formula & case & theory & remark & result \\
\hline
HfO₂(1̄11) (monoclinic, hydroxylated, 2.3 terminal OH nm⁻² + 2.3 bridging OH nm⁻²) & Cl atom (in Cl4Ta; bonded to Ta, and to Hf of the surface; Cl-Ta 2.49 Å, Cl-surface Hf 2.59 Å) of the adsorbed product of the step O-H* + TaCl5 → O-TaCl4* + HCl, 0.76 nm⁻² coverage & r2SCAN ΔSCF on r2SCAN+rVV10 geometries & its lab check passed, but had no case like this; the product may have lower forms & chlorine 2p3/2 ionisation energy referred to the adsorbate-free surface's vacuum level after calibration against a single measured line 204.10 eV \\
SiO₂(101) (α-cristobalite, single SiOH: 4.9 nm⁻²) & Cl atom (in Cl3Hf; bonded to Hf; accepting an H bond from O; one of 3 alike) of the adsorbed product of the step O-H* + HfCl4 → O-HfCl3* + HCl, 0.61 nm⁻² coverage & HSE06 ΔSCF on r2SCAN+rVV10 geometries & its lab check passed, but had no case like this; the product may have lower forms & chlorine 2p3/2 ionisation energy referred to the adsorbate-free surface's vacuum level after calibration against a single measured line 204.87 eV \\
adsorbate-free Si(100) with buckled Si-Si dimers in a p(2×2) arrangement & Cl atom (bonded to B; one of 3 alike) of intact adsorbed BCl3, 0.85 nm⁻² coverage & PBEsol ΔSCF on r2SCAN+rVV10 geometries & its lab check passed, but had no case like this; at best metastable, as a reacted form is lower & chlorine 2p3/2 ionisation energy referred to the adsorbate-free surface's vacuum level after calibration against a single measured line 203.28 eV \\
amorphous Al₂O₃ with 7.2 F atoms/nm² & Cl atom (bonded to Zr, and to Al of the surface) of intact adsorbed ZrCl4, 0.90 nm⁻² coverage & PBEsol ΔSCF on r2SCAN+rVV10 geometries & its lab check passed, but had no case like this; one small patch, and a learned potential made the glass; the surface is metastable, as it has a lower form; a bond of the surface opens & chlorine 2p3/2 ionisation energy referred to the adsorbate-free surface's vacuum level after calibration against a single measured line 205.55 eV \\
O-precovered Ru(0001) (0.25 ML, hcp sites, 2×2) & Cl atom (bonded to B, and to 2 Ru of the surface) of intact adsorbed BCl3, 0.99 nm⁻² coverage & RPBE ΔSCF on r2SCAN+rVV10 geometries & its lab check passed, but had no case like this; at best metastable, as a reacted form is lower & binding energy Eb of the chlorine 2p3/2 level with respect to the Fermi energy after calibration to one experimental line 199.10 eV \\
Mo(110), with half a layer of O in threefold hollows (2×1) & Cl atom (in Cl4Ta; bonded to Ta, and to Mo of the surface) of reacted TaCl5 (split into Cl4Ta (on Mo and O) and Cl (on Mo)), coverage 0.89 per nm² & RPBE ΔSCF on r2SCAN+rVV10 geometries & its lab check passed, but had no case like this; other products may be lower & binding energy Eb of the chlorine 2p3/2 level with respect to the Fermi energy after calibration to one experimental line 198.97 eV \\
clean (111) surface of iridium & Cl atom (bonded to Si, and to Ir of the surface; one of 3 alike) of intact adsorbed SiCl4, 0.98 nm⁻² coverage & r2SCAN ΔSCF on r2SCAN+rVV10 geometries & its lab check passed, but had no case like this; at best metastable, as a reacted form is lower & binding energy Eb of the chlorine 2p3/2 level with respect to the Fermi energy after calibration to one experimental line 198.33 eV \\
bare amorphous InGaZnO₄ substrate & Cl atom (bonded to Zr, and to Ga of the surface) of intact adsorbed ZrCl4, 0.86 nm⁻² coverage & r2SCAN ΔSCF on r2SCAN+rVV10 geometries & its lab check passed, but had no case like this; one small patch, and a learned potential made the glass & chlorine 2p3/2 ionisation energy referred to the adsorbate-free surface's vacuum level after calibration against a single measured line 204.66 eV \\